Computed values

r2SCAN+SOC run on LaRu₂Sb₂ in P4/nmm, neutral ruthenium vacancy (5-fold site), 30-atom cell, from the pure elements (remark: doubtful: it includes the strain energy of another functional's geometry) finished: defect formation enthalpy ΔH_f = 0.12 eV
rVV10 run on GaB3N2P2 in Cm, In substituting for Ga (3-fold site), 1 in 4 finished: N(E) within ~0.4 eV of E_F = 0.112 states/eV per atom
rMS-RPBEl run on V₅Se₂S₂ in C2/m finished: N(E) within ~0.4 eV of E_F = 0.643 states/eV per atom
DFT-LDA run on ZrSHBr in R3m, atomically thin sheet, 1 layer (remark: doubtful: it includes the strain energy of another functional's geometry) finished: ΔE_f = -1.44 eV per atom
r2SCAN meta-GGA run on Mg3BN3 in P63/m, (0001) surface, 4.5 Å film finished: valence band maximum below the vacuum level = 4.96 eV
r2SCAN+SOC run on Zr₃N₂S in P6₃/mmc, selenium atom occupying a sulfur lattice site, 1 in 6 finished: N(E) within ~0.4 eV of E_F = 0.286 states/eV per atom
DFT (PBEsol) run on YRu₂Ge₂(100) slab in I4/mmm, 6.3 Å film finished: surface energy σ = 2.14 J/m²
mBEEF run on RhAg₂In in P4/mmm, neutral antisite indium on the rhodium sublattice, 32-atom cell, from the pure elements (remark: doubtful: it includes the strain energy of another functional's geometry) finished: defect formation enthalpy ΔH_f = 1.30 eV
r2SCAN+rVV10 run on ScNi₂P₂ in I4/mmm finished: N(E) within ~0.2 eV of E_F = 0.279 states/eV per atom
PBEsol+DMFT run on MnCo in P-3m1 finished: highest long-lived on-site d-electron moment in the paramagnetic (PM) phase = 0.434 Bohr magnetons, largest instantaneous d-shell magnetic moment = 2.072 Bohr magnetons, quasiparticle mass enhancement = 1.571
sX-LDA run on NaLaSe₂(101̄0) slab in R3̄m, 12.5 Å film finished: valence band maximum below the vacuum level = 5.21 eV
DFT (PBEsol) run on PbSn₄S₅ in I4 finished: shear modulus (VRH average) = 29.78 GPa, E_Hill = 73.96 GPa, elastic constant C11 = 129.3 GPa, elastic constant C12 = 29.34 GPa, elastic constant C13 = 4.22 GPa, elastic constant C33 = 103.0 GPa
r2SCAN meta-GGA run on SrRhGa₆ in P4/mmm finished: unit-cell parameter a = 4.318 Å, c-axis lattice parameter = 8.203 Å
optB88-vdW run on CdHg2ZnS4 in P3m1 (remark: doubtful: the gap is so narrow that the bands may be inverted) finished: directionally averaged hole effective mass (harmonic mean) = 0.121 m_0
HSE06 hybrid DFT run on VTa₂NbC₄ in R3̄m finished: N(E) within ~0.4 eV of E_F = 0.303 states/eV per atom
r2SCAN meta-GGA run on Ba₅AuAg₄(110) slab in P4/mmm, 11.3 Å film finished: surface energy σ = 0.47 J/m²
DFT (PBEsol) run on AlTiSiN(101̄0) slab in P6₃mc, 7.4 Å film (remark: doubtful: a label or description may not fit the structure that was computed) finished: WF = 3.85 eV
HSE06 hybrid DFT run on MgCuVO₄ in Cmcm, phosphorus atom occupying an oxygen lattice site (4-fold site), 1 in 16 finished: substitution energy = 5.31 eV
AM05 run on Na2PdNiO4 in P2/m, Cu substituting for Pd, 25% Cu finished: N(E) within ~0.4 eV of E_F = 0.370 states/eV per atom, degree of spin polarisation around E_F = 23.16 %, total spin magnetic moment of the cell = 8.061 Bohr magnetons, largest on-site spin moment = 1.237 Bohr magnetons
r2SCAN+rVV10 run on Ti2WCo in P4/mmm, neutral W vacancy, 32-atom cell, from the pure elements (remark: doubtful: it includes the strain energy of another functional's geometry) finished: defect formation enthalpy ΔH_f = 2.31 eV
DFT (PBEsol) run on B₃N₂As in I4̄m2, neutral boron vacancy (next to 4 N), 30-atom cell finished: calculated largest gap near E_F = 0.430 eV, calculated electronic gap between occupied and empty levels = 0.000 eV
TM run on La₂In in Pnma finished: N(E) within ~0.4 eV of E_F = 1.148 states/eV per atom
DFT (PBEsol) run on Mg₅Pd₄Ni(101) slab in P4/mmm, 11.8 Å film (remark: doubtful) finished: N(E) within ~0.2 eV of E_F = 0.421 states/eV per atom
HSEsol+SOC run on wurtzite-derived CdGeN₂(010) slab, 6.9 Å film finished: valence band maximum below the vacuum level = 6.36 eV